Calculated properties

HSE06 run on tetragonal Sc5Ag4Zn (101) (P4/mmm), 6.6 Å film finished: work function = 3.29 eV
HSE06 run on orthorhombic WPt3 (100) (Pmmn), 9.1 Å film finished: work function = 5.44 eV
PBEsol run on Ta4VMo, film with its surfaces parallel to the (110) planes, about 9 Å thick, with Cr for the outermost V finished: work function = 4.69 eV
r2SCAN run on trigonal AuInSb (11-20) (P3m1), 8.1 Å film (remark: doubtful) finished: work function = 4.51 eV
PBEsol run on hexagonal Ti4C2GeSn (11-20) (P-6m2), 6.2 Å film finished: work function = 3.51 eV
LDA run on tetragonal CaPb (110) (P4/mmm), 10.1 Å film finished: work function = 3.15 eV
r2SCAN+SOC run on tetragonal ThRuSi3 (100) (I4mm), 8.4 Å film finished: work function = 4.02 eV
r2SCAN+rVV10 run on tetragonal Ti4MnRh3 (110) (P4/mmm), 8.4 Å film finished: work function = 4.46 eV
HSE06 run on orthorhombic AuGa (110) (Pnma), 9.3 Å film finished: work function = 4.33 eV
LDA run on orthorhombic AgCuAu2Sn2 (010) (Cmme), 19.9 Å film finished: work function = 4.65 eV
HSE06 run on tetragonal LaRh2P2 (100) (P4/nmm), 6.2 Å film finished: work function = 3.73 eV
HSE06 run on Sc2NiAs, film with its surfaces parallel to the (010) planes, about 9 Å thick (on the ordered crystal's own axes), with Pd for the outermost Ni finished: work function = 4.03 eV
HSE06 run on cubic Y2IrNi (110) (Fm-3m), 11.9 Å film finished: work function = 3.33 eV
AM05 run on CoGaGe, (110) film, about 10 Å thick (on the ordered crystal's own axes), with Fe for the outermost Co finished: work function = 4.38 eV
r2SCAN-L run on tetragonal Hf2Ni2GaBi (010) (I-42d), 8.5 Å film finished: work function = 3.97 eV
r2SCAN run on orthorhombic Hf2ZrTaSi2 (110) (Fmm2), 4.5 Å film finished: work function = 3.75 eV